{"formula": "amorphous GaZnO_x (Ga/Zn = 5/1)", "case": "O atom (neighbours Ga at 1.82 Å (which has 4 O), Ga at 1.91 Å (5 O), Ga at 2.01 Å (6 O)), defect-free, melt-quenched sample 7", "xc": "HSE06 ΔSCF on r²SCAN geometries", "remark": "not checked against measurements; a learned potential made the glass", "core-electron binding energy shift ΔCEBE of O 1s from the O mean in the defect-free film [eV]": -0.55}
{"formula": "a-InGaZnO₄ (cooling rate 270 K/ps)", "case": "O atom (neighbours In at 2.03 Å (which has 5 O), In at 2.07 Å (5 O), In at 2.10 Å (6 O); 2.58 Å from the defect) at an O vacancy with one H 4.6 Å away (charge +1; as H on metal; the missing O was bonded to 1 In and 3 Zn; the metals nearest to the vacant site are Zn at 1.9 Å, Zn at 2.3 Å, In at 2.6 Å, Zn at 2.9 Å and Ga at 3.2 Å)", "xc": "LAK ΔSCF on r²SCAN geometries", "remark": "not checked against measurements; a learned potential made the glass; includes a lasting rearrangement of the glass; without the cell's charged background, about 0.2 eV higher per unit of positive charge", "core-electron binding energy shift ΔCEBE of O 1s from the O mean in the defect-free film [eV]": -0.72}
{"formula": "amorphous In-Ga oxide (In:Ga = 1:5)", "case": "O atom (neighbours Ga at 1.85 Å (which has 4 O), Ga at 1.86 Å (4 O), In at 2.18 Å (6 O)), defect-free, quenched sample 6", "xc": "r²SCAN ΔSCF", "remark": "not checked against measurements; a learned potential made the glass", "core-electron binding energy shift ΔCEBE of O 1s from the O mean in the defect-free film [eV]": -0.35}
{"formula": "monoclinic ZrO2", "sg": "P21/c", "case": "Sc on Zr's site next to Ta on Zr's site, charge 0, atom: O with 1 Ta at 2.04 Å, 2 Zr at 2.16 to 2.27 Å and 1 Sc at 2.39 Å, 2.0 Å from the defect", "xc": "PBEsol ΔSCF on r²SCAN geometries", "remark": "such values missed their lab check", "oxygen 1s core-electron binding energy minus its value at the same site in the defect-free lattice [eV]": 0.04, "ΔE_B(O 1s) relative to the perfect-crystal O site average [eV]": 0.26}
{"formula": "amorphous multicomponent oxide with In, Ga and Zn cations in a mole ratio of 2:1:2", "case": "O atom (neighbours Ga at 1.82 Å (which has 4 O), Zn at 2.02 Å (3 O), In at 2.31 Å (6 O), In at 2.42 Å (6 O); 3.15 Å from the defect) at an O vacancy holding one H (charge +1; as H on metal; the missing O was bonded to 3 In and 1 Zn; nearest metals In at 1.8 Å, Zn at 2.0 Å, In at 2.2 Å, Ga at 3.5 Å and Zn at 3.7 Å)", "xc": "LAK ΔSCF on r²SCAN geometries", "remark": "not checked against measurements; a learned potential made the glass; includes a lasting rearrangement of the glass; without the cell's charged background, about 0.2 eV higher per unit of positive charge", "core-electron binding energy shift ΔCEBE of O 1s from the O mean in the defect-free film [eV]": 0.28}
{"formula": "SiO2 on the polar faces of Al0.25Ga0.75N", "case": "O atom (bonded to 1 Si at 1.58 Å and 1 Ga at 1.80 Å with an angle of 124°; 3.1 Å from the defect's centre; 1.4 Å into the amorphous SiO2 from the interface at the N face (000-1) of Al0.25Ga0.75N) at an N dangling bond (backed by two Ga and one Al) with O in place of the N (charge 0; 1.1 Å into the Al0.25Ga0.75N from the interface at the N face (000-1) of Al0.25Ga0.75N) in a stack", "xc": "PBEsol ΔSCF on HSE06 geometries", "remark": "atoms' shifts narrowly missed their lab check; one small model of the interface", "defect-induced shift in the O 1s binding energy of the same atom [eV]": -0.11, "O 1s core-level shift in the initial-state approximation, with respect to the same atom in the absence of the defect [eV]": -0.15, "final-state relaxation contribution to the O 1s BE shift vs. the same atom with no defect [eV]": 0.04}
{"formula": "nitrided SiO2 on the polar faces of 4H-SiC", "case": "O atom (bonded to 2 Si at 1.63 to 1.64 Å with an angle of 127°; 2.4 Å from the defect's centre; 2.3 Å into the amorphous SiO2 from the interface at the C face (000-1) of 4H-SiC) at an O vacancy (charge 0; 1.5 Å into the amorphous SiO2 from the interface at the C face (000-1) of 4H-SiC) in a stack", "xc": "r²SCAN ΔSCF on HSE06 geometries", "remark": "atoms' shifts narrowly missed their lab check; one small model of the interface", "E_B − ⟨E_B⟩ for O 1s (average taken inside the amorphous SiO₂ without the defect) [eV]": -0.41}
{"formula": "all-amorphous Al₂O₃-on-InGaZn₄O₇ stack", "case": "O atom (bonded to 1 Al at 1.77 Å and 2 Zn at 1.88 to 2.02 Å; 2.8 Å from the defect's centre; 0.4 Å into the amorphous Al2O3 from the interface) at an O vacancy (charge 0; 0.1 Å into the amorphous Al2O3 from the interface) in a stack", "xc": "PBEsol ΔSCF on HSE06 geometries", "remark": "atoms' shifts narrowly missed their lab check; one small model of the interface; includes a wider rearrangement of the stack", "E_B − ⟨E_B⟩ for O 1s (average taken inside the amorphous Al₂O₃ without the defect) [eV]": -0.97, "initial-state O 1s CLS vs. the mean line of the defect-free a-Al₂O₃ interior [eV]": -0.10, "core-hole relaxation contribution to the O 1s chemical shift vs. the defect-free a-Al₂O₃ interior average [eV]": -0.87}
{"formula": "Si(001)–HfO₂ interface", "case": "O atom (bonded to 1 H at 0.97 Å, 1 Si at 1.76 Å and 1 Hf at 2.22 Å; bonded to the added H; 0.8 Å into the amorphous HfO2 from the interface) at an O vacancy with added H (charge +3; 0.5 Å into the amorphous HfO2 from the interface) in a stack", "xc": "PBEsol ΔSCF on HSE06 geometries", "remark": "atoms' shifts narrowly missed their lab check; one small model of the interface; includes a wider rearrangement of the stack; atoms move off their sites; the passivant doesn't stay bonded at the defect", "defect-induced shift in the O 1s binding energy of the same atom [eV]": 3.55, "O 1s core-level shift in the initial-state approximation, with respect to the same atom in the absence of the defect [eV]": 2.91, "final-state relaxation contribution to the O 1s BE shift vs. the same atom with no defect [eV]": 0.64}
{"formula": "monoclinic HfO₂(-111) hydroxylated to 2.3 bridged and 2.3 terminal OH groups/nm²", "case": "O atom (in C8H10O2Ru; bonded to C) of the adsorbed product of the step Ru(dmbd)(CO)3 → Ru(dmbd)(CO)2* + CO (dmbd = 2,3-dimethylbutadiene), coverage = 0.76/nm2", "xc": "HSE06 ΔSCF on r²SCAN+rVV10 geometries", "remark": "not checked against measurements; the product may have lower forms", "core-level O 1s binding-energy shift (relative to O bonded to C in gaseous Ru(dmbd)(CO)3) [eV]": -0.96}
{"formula": "α-cristobalite SiO2(101) with 4.9 single silanols per nm²", "case": "O atom (in C12H14O3Y; bonded to O and C; one of 2 alike) of the adsorbed product of the step O-Y(MeCp)2* + O3 → O-Y(MeCp)(MeCpO3)* (earlier: Y(MeCp)3 binds at O-H and loses MeCp as MeCpH), coverage 0.61 per nm²", "xc": "PBEsol ΔSCF on r²SCAN+rVV10 geometries", "remark": "not checked against measurements; the product may have lower forms; less sure, as electrons probably drifted into a level that the hole pulls down", "ΔBE(O 1s) vs. O bonded to O in O₃(g) [eV]": -3.04}
{"formula": "amorphous InZnO_x (In/Zn = 2/1)", "case": "O atom (of a hydroxyl; neighbours In at 2.25 Å (which has 6 O), In at 2.29 Å (6 O), In at 2.30 Å (6 O); H at 0.983 Å; 0.98 Å from the defect) at interstitial H (charge +1; as a hydroxyl; nearest metals Zn at 2.4 Å, In at 2.5 Å, In at 2.6 Å, In at 2.7 Å and Zn at 2.8 Å)", "xc": "r²SCAN ΔSCF", "remark": "a learned potential made the glass; without the cell's charged background, about 0.2 eV higher per unit of positive charge", "core-electron binding energy shift ΔCEBE of O 1s from the O mean in the defect-free film [eV]": 1.76}
{"formula": "β-gallia", "sg": "C2/m, monoclinic", "case": "Ga–Zn complex (Gaᵢ–Zn_{Ga}), charge +2, on the Ga site with 4 O at 1.84 to 1.87 Å, atom: O with 3 Ga at 1.87 to 2.18 Å and 1 Zn at 2.00 Å, 2.0 Å from the defect", "xc": "HSE06 ΔSCF on r²SCAN geometries", "remark": "such values missed their lab check", "oxygen 1s core-electron binding energy minus its value at the same site in the defect-free lattice [eV]": 0.93, "ΔE_B(O 1s) relative to the perfect-crystal O site average [eV]": 0.70}
{"formula": "amorphous multicomponent oxide with In, Ga and Zn cations in a mole ratio of 1:1:4", "case": "O atom (of a hydroxyl; neighbours Zn at 2.04 Å (which has 4 O), Zn at 2.16 Å (6 O), Zn at 2.19 Å (4 O); H at 0.964 Å; 0.96 Å from the defect) at interstitial H (charge -1; as a hydroxyl; nearest metals Zn at 2.5 Å, Zn at 2.7 Å, Zn at 2.8 Å, Zn at 2.8 Å and Ga at 3.0 Å)", "xc": "r²SCAN ΔSCF", "remark": "a learned potential made the glass; metals trap two of the electrons, and in HSE06 such forms are almost never as stable as charge +1; without the cell's charged background, about 0.2 eV higher per unit of positive charge", "core-electron binding energy shift ΔCEBE of O 1s from the O mean in the defect-free film [eV]": 0.85}
{"formula": "monoclinic HfO₂(001) slab supported on non-crystalline SiO₂", "case": "O atom (bonded to 1 Si at 1.62 Å and 1 Hf at 2.02 Å with an angle of 149°; 2.5 Å from the defect's centre; 1.3 Å into the amorphous SiO2 from the interface) at an O vacancy with added 2 H (charge +2; 0.9 Å into the monoclinic HfO2 from the interface) in a stack", "xc": "HSE06 ΔSCF", "remark": "atoms' shifts narrowly missed their lab check; one small model of the interface; includes this model's interface dipole", "E_B(O 1s) − mean E_B(O 1s, interior of defect-free monoclinic HfO₂) [eV]": 0.69}
{"formula": "SiO₂ on (1-100) GaN", "case": "O atom (bonded to 1 Si at 1.65 Å and 2 Ga at 1.91 to 2.19 Å; 4.8 Å from the defect's centre; 0.8 Å into the amorphous SiO2 from the interface) at an N vacancy (charge +3; 3.4 Å into the GaN from the interface) in a stack", "xc": "PBEsol ΔSCF on HSE06 geometries", "remark": "atoms' shifts narrowly missed their lab check; one small model of the interface; not converged with the cell's size", "E_B − ⟨E_B⟩ for O 1s (average taken inside the amorphous SiO₂ without the defect) [eV]": 0.56, "initial-state O 1s CLS vs. the mean line of the defect-free a-SiO₂ interior [eV]": 2.07}
{"formula": "amorphous multicomponent oxide with In, Ga and Zn cations in a mole ratio of 2:3:1", "case": "O atom (neighbours Ga at 1.86 Å (which has 4 O), Ga at 1.95 Å (5 O), In at 2.16 Å (4 O); 3.64 Å from the defect) at interstitial H (charge -1; as H on metal; nearest metals In at 1.7 Å, Zn at 2.7 Å, Zn at 2.9 Å, Ga at 3.3 Å and Ga at 3.8 Å)", "xc": "r²SCAN ΔSCF", "remark": "not checked against measurements; a learned potential made the glass; usually not the lowest form at this charge; includes a lasting rearrangement of the glass; without the cell's charged background, about 0.2 eV higher per unit of positive charge", "core-electron binding energy shift ΔCEBE of O 1s from the O mean in the defect-free film [eV]": 0.33}
{"formula": "Pt(111)-(2×2) with 0.25 ML of O in fcc sites", "case": "O atom (in OH; bonded to H, and to Pt of the surface) of reacted acetic acid (split into C2H3O (on O and Pt) and OH (on Pt)), coverage = 0.94/nm2", "xc": "PBEsol ΔSCF on r²SCAN+rVV10 geometries", "remark": "not checked against measurements; other products may be lower", "O 1s CLS with the bare substrate's work function added, vs. gaseous AcOH (O site bonded to H and C) [eV]": -4.79}
{"formula": "simulation model 2 of a non-crystalline SiO₂ layer over non-crystalline InGaZnO₄", "case": "O atom (bonded to 1 H at 0.97 Å, 1 Si at 1.70 Å and 1 In at 2.23 Å; bonded to the added H; 0.6 Å into the amorphous SiO2 from the interface) at N on O's site with added H (charge +6; 0.2 Å into the amorphous InGaZnO4 from the interface) in a stack", "xc": "r²SCAN ΔSCF on HSE06 geometries", "remark": "atoms' shifts narrowly missed their lab check; one small model of the interface; includes a wider rearrangement of the stack; an unsure alignment; includes this model's interface dipole", "E_B − ⟨E_B⟩ for O 1s (average taken inside the amorphous InGaZnO₄ without the defect) [eV]": 4.20}
{"formula": "ordered Hf₀.₅Zr₀.₅O₂", "sg": "Pc, monoclinic", "case": "Si–Al complex (Si_{Hf}–Al_{Hf}), polar orthorhombic phase, Hf and Zr in alternate (001) planes, charge -1, atom: O with 1 Si at 1.66 Å, 1 Al at 1.88 Å and 1 Zr at 2.28 Å, 1.7 Å from the defect", "xc": "r²SCAN ΔSCF", "remark": "such values missed their lab check", "oxygen 1s core-electron binding energy minus its value at the same site in the defect-free lattice [eV]": 0.88, "ΔE_B(O 1s) relative to the perfect-crystal O site average [eV]": 0.66, "initial-state contribution to the O 1s core-level shift relative to the same site in the perfect crystal [eV]": 0.25, "ΔE_B(O 1s) due to final-state effects (vs. the same site in the pristine host) [eV]": 0.63}
{"formula": "amorphous GaZnO_x (Ga/Zn = 1/1)", "case": "O atom (of those within 4 Å) whose 1s level changes most at an O vacancy (charge +2)", "xc": "LAK ΔSCF on r²SCAN geometries", "remark": "not checked against measurements; a learned potential made the glass; without the cell's charged background, about 0.2 eV higher per unit of positive charge; most sites include a lasting rearrangement of the glass", "chemical shift of the O 1s binding energy with respect to its average in the defect-free film, averaged over the 5 O atoms bound to 3 Ga and 1 Zn [eV]": 1.01, "chemical shift of the O 1s binding energy with respect to its average in the defect-free film, averaged over the 7 O atoms bound to 1 Ga and 2 Zn [eV]": -0.17}
{"formula": "model 2 of the SiO₂/Si(111) interface", "case": "O atom (bonded to 2 Si at 1.61 to 1.63 Å with an angle of 142°; 3.0 Å from the defect's centre; 1.3 Å into the amorphous SiO2 from the interface) at a Si dangling bond (backed by three O) (charge 0; spin moment 1 μB; 1.2 Å into the amorphous SiO2 from the interface) in a stack", "xc": "PBEsol ΔSCF on HSE06 geometries", "remark": "atoms' shifts narrowly missed their lab check; one small model of the interface; the mean of any spin-split line", "E_B − ⟨E_B⟩ for O 1s (average taken inside the amorphous SiO₂ without the defect) [eV]": -0.74}
{"formula": "α-aluminium oxide", "case": "vacancy–Y complex (Va_{O}–Y_{Al}), charge 0, atom: O with 3 Al at 1.83 to 1.93 Å and 1 Y at 2.44 Å, 2.4 Å from the defect", "xc": "r²SCAN ΔSCF", "remark": "such values missed their lab check", "ΔE_B(O 1s) relative to the perfect crystal [eV]": -0.56, "initial-state contribution to the O 1s core-level shift relative to the perfect crystal [eV]": -0.43, "final-state contribution to the O 1s core-level shift relative to the perfect crystal [eV]": -0.13}
{"formula": "all-amorphous HfO₂-on-Al₂O₃ stack", "case": "O atom (bonded to 3 Hf at 2.04 to 2.26 Å; 4.1 Å from the defect's centre; 4.2 Å into the amorphous HfO2 from the interface) at an O vacancy (charge +2; 0.5 Å into the amorphous HfO2 from the interface) in a stack", "xc": "HSE06 ΔSCF", "remark": "atoms' shifts narrowly missed their lab check; one small model of the interface; includes a wider rearrangement of the stack; atoms move off their sites", "defect-induced shift in the O 1s binding energy of the same atom [eV]": 1.19}